DFT results

* substitutional S on the Al site at the Al<sub>3</sub>Sc(111)/Ti(0001) coincidence interface, one solute atom per 0.87 nm², with Ti strained -1.6% and -1.6% to fit a 1:4 surface-cell match at 0° rotation: PBEsol (remark: the same calculation in r2SCAN missed its lab check; an idealized interface, with no sites tried inside the Ti; the conductor would break within itself first) Rice-Wang change in cleavage work per impurity atom (negative when embrittling), impurity left on the Al<sub>3</sub>Sc side of the cleaved interface -0.34 eV
* chlorine on Si sites in the tetragonal WSi<sub>2</sub>(110) / Ti-terminated TiN(111) coincidence interface, 1 solute per 0.71 nm², 4:9 surface unit cell match, twist angle 0.2°, TiN strain 1.2% and 0.4%: PBEsol (remark: the same calculation in r2SCAN missed its lab check; an idealized interface, with no sites tried inside the TiN; the conductor would break within itself first) Rice-Wang change in cleavage work per impurity atom (negative when embrittling), impurity left on the TiN side of the cleaved interface -4.33 eV
* amorphous In-Zn-O with In:Zn = 1:1, O atom (bonded to 2 In and 2 Zn; 3.15 Å from the defect) at an O vacancy (charge +2; the missing O was bonded to 3 In and 1 Zn; nearest metals Zn at 2.1 Å, In at 2.4 Å, In at 2.6 Å, In at 2.7 Å and Zn at 2.8 Å): LAK on r2SCAN geometries (remark: such values missed their lab check; a learned potential made the glass) ¹⁷O quadrupolar coupling constant C_Q -1.77 MHz
* amorphous InGaZnO<sub>4</sub> quenched at 270 K/ps, O atom (bonded to 2 Ga and 2 Zn at 1.90 to 2.10 Å), non-defective cell, melt-quench realization 8: LAK on r2SCAN geometries (remark: such values missed their lab check; a learned potential made the glass) ¹⁷O quadrupolar coupling constant C_Q -2.01 MHz
* reaction Sc(Cp)* → Sc(cyclo[CCHCHCHCH])* + H* on Sc/Si-terminated ScSi(010) (axes c < a < b): harmonic transition-state theory on r2SCAN+rVV10//rev-vdW-DF2 (remark: the same calculation in rev-vdW-DF2 missed its lab check on barriers; the program warned about an electronic state) 200 °C forward rate constant, log10(k/s⁻¹) 4.6, 300 °C forward rate constant, log10(k/s⁻¹) 6.1, 400 °C forward rate constant, log10(k/s⁻¹) 7.1, log10 of the backward rate constant in site⁻¹ s⁻¹ at 300 °C and unit coverages 3.7
* Sb-doped wurtzite AlN with Sb on 4.17% of cation sites, zero external stress, random alloy modelled by one Al<sub>46</sub>Sb<sub>2</sub>N<sub>48</sub> SQS, no domain walls: HSE06 (remark: not checked against measurements) e33 piezoelectric coefficient 1.11 C/m2, e31 piezoelectric coefficient -0.51 C/m2, e15 piezoelectric coefficient -0.19 C/m2, thin-film piezoelectric stress constant e31,f (clamped) -0.83 C/m2
* Ca1 Hg2 (P6/mmm), r2SCAN lattice parameters and atomic positions: LAK + Boltzmann transport with a constant relaxation time (remark: the same calculation in r2SCAN missed its lab check on Hall coefficients for a constant mean free path) ordinary Hall coefficient R<sub>0</sub> at 295 K in a weak field parallel to a (negative for electron-like carriers) 1.11 ×10⁻¹⁰ m³/C, low-field ordinary Hall coefficient R<sub>H</sub> at 295 K for B ∥ c 15.5 ×10⁻¹⁰ m³/C, orientationally averaged weak-field ordinary Hall coefficient at 295 K 5.91 ×10⁻¹⁰ m³/C
* gas-phase dissociation W(NtBu)(NMe2)2⁺ → W(NMe2)2 + NtBu⁺ (rearranged): ωB97M-V//ωB97X-D3(BJ) (remark: not checked against measurements; a ground state's spin is unsure) energy of dissociation at 0 K 5.93 eV
* amorphous Al2O3 with 7.2 F per nm², surface Al atom (bonded to F and 4 O, and to S of the adsorbate; 1.7 Å below the adsorbate-free surface's top heavy atom) beside intact adsorbed EtSH, coverage 0.90 per nm²: HSE06 ΔSCF on r2SCAN+rVV10 geometries (remark: its lab check passed, but had no case like this; one small patch, and a learned potential made the glass; the surface is metastable, as it has a lower form; its calibration, in a metal, may not carry over; a bond of the surface opens) binding energy E<sub>b</sub> of the aluminum 2p3/2 level with respect to the vacuum level of the surface without adsorbates (calibrated to one measured line) 81.58 eV
* H-terminated Ge(111) surface, one H atop each top Ge atom, after I substitution of 7.2 H nm⁻², removal of one surface atom as GeI(g), surface area of 1.25 nm² per cell: r2SCAN+rVV10 (remark: not checked against measurements; an upper bound) ΔE<sub>removal</sub> at the most favorable site found, with any ligands drawn from the surface 4.33 eV
* zinc-blende Si<sub>0.5</sub>Ge<sub>0.5</sub> (F-43m), Ga–vacancy complex (Ga<sub>Si</sub>–V<sub>Si</sub>), ordered-alloy cell, N↑ − N↓ equivalent to 0 μB with defect charge -1 and 1 μB with defect charge -2: r2SCAN (remark: the same atoms are lower as another defect; the spin is unsure; the pair isn't bound at some charges; such barriers missed their lab check, and real ones can be far lower) Marcus barrier for conduction-band electron capture by the -1 charge state 0.15 eV, activation barrier for capture of a hole at charge -2, Marcus model 0.78 eV
* zinc-blende gallium monoarsenide, Mn interstitial defect: r2SCAN (remark: a lower state may be missing) number of unpaired electrons in the +2 charge state 5, number of unpaired electrons in the +1 charge state 4, local magnetic moment on the Mn atom in charge state +2, within its PAW sphere 4.09 μ_B, local magnetic moment on the Mn atom in charge state +1, within its PAW sphere 3.65 μ_B
* α-quartz silicon(IV) oxide, Au dopant on a Si site, charge 0, spin 1/2, about C1 symmetry, nucleus: Au with 4 O at 1.88 to 1.92 Å, part of the defect, 1.88 Å from the atom with the most spin: HSE06 (remark: transition-metal guests' couplings missed their lab check; the orbital term is left out, and may be large) A<sub>iso</sub>(¹⁹⁷Au) -74.8 MHz, gold-197 anisotropic hf parameter b (A∥ = a + 2b) -14.9 MHz
* bixbyite In2O3 (Ia-3), Zr on In's site, C2-symmetric In site, charge +1, no free-carrier scattering, 1e20 defects/cm³: r2SCAN + T-matrix and Boltzmann transport (remark: this method missed its lab check on dopants that give free carriers; the defect's scattering is probably a little low) drop in κ<sub>lat</sub> at T = 300 K 2.4 %, 1/κ<sub>defective</sub> − 1/κ<sub>pristine</sub> at 300 K 1.8 m K/kW
* Si(100)-(2×1), with one H on each dimer atom, after adsorbing 5.1 HCl per nm², reaction HCl(g) → HCl(surface, split or whole), 1.18 nm² cell: RPBE//r2SCAN+rVV10 (remark: r2SCAN+rVV10 missed its lab check on metals; a rebuilt layer, which a real surface needn't reach) average reaction energy from zero to this coverage -0.52 eV, incremental reaction energy, averaged from 3.4 per nm² up to this coverage -0.62 eV
* fcc Cu Σ13 (431)[-111] symmetric tilt GB with Co at the boundary, substitutional at Cu site, 1.02 solute atoms/nm²: PBEsol + Landauer transport (remark: the same calculation in r2SCAN missed its lab check on pure metals' clean boundaries; the functionals differ widely on the added resistance; what a magnetic solute adds depends strongly on the functional; may not be converged) specific resistance of the spin-up channel 0.303 fΩ m², spin-down RA product 0.736 fΩ m²